Calculated properties

Compound  Space group  Theory  Volume [Å³ per atom]
Ag4BaCaS4  C2/m, #12  SevenNet-l3i5 (machine-learned potential)  23.0